DFT results

compound; space group; case; functional; remark; isotropic ²⁹Si hyperfine parameter A_iso [MHz]; axial spin-dipolar term b of the ²⁹Si A-tensor (A∥ = a_iso + 2b) [MHz]
4H-SiC; P6_3mc; (P_C + N_C) complex, 4H polytype, charge +1, spin 1/2, on the hexagonal site of C and the hexagonal site of C, about C1 symmetry, nucleus: Si with 3 C at 1.87 to 1.89 Å and 1 N at 1.90 Å, 2.74 Å from the atom with the most spin; r²SCAN on HSE06 geometries; "sensitive to the k-mesh; the isotropic part lacks core polarization"; 2.71; -5.54
diamond cubic Si; Fd-3m; N on Si's site next to Sn on Si's site, charge 0, spin 1/2, about C3v symmetry, nucleus: Si with 1 N at 1.87 Å and 3 Si at 2.36 to 2.43 Å, 3.61 Å from the atom with the most spin, mean of 3 alike; hybrid DFT (HSE06); the isotropic part lacks core polarization; 4.84; -1.71
β-Si3N4; -; P_Si defect, charge -2, spin 1/2, about C1 symmetry, nucleus: Si with 4 N at 1.72 to 1.74 Å, 5.18 Å from the atom with the most spin; hybrid DFT (HSE06); "this charge is never the stable one; the isotropic part lacks core polarization"; -4.86; -0.31
alpha-quartz SiO2; P3221; N on O's site next to N on O's site, charge +1, spin 1/2, about C1 symmetry, nucleus: Si with 3 O at 1.59 to 1.62 Å and 1 N at 1.87 Å, 1.87 Å from the atom with the most spin; DD-PBE0 on HSE06 geometries; the isotropic part lacks core polarization; 14.4; -1.45
zinc-blende SiGe; -; (V_Si + V_Ge) complex, an ordered alloy, charge +1, spin 1/2, about Cs symmetry, nucleus: Si with 3 Ge at 2.42 to 2.54 Å, 3.65 Å from the atom with the most spin, mean of 2 alike; DD-PBE0 on HSE06 geometries; the isotropic part lacks core polarization; -28.5; -1.45